Calculated properties

Within revPBE, ScNi2 (Fd-3m) is found to have an electronic density of states near the Fermi level (within about 0.2 eV) of 0.773 states/eV per atom.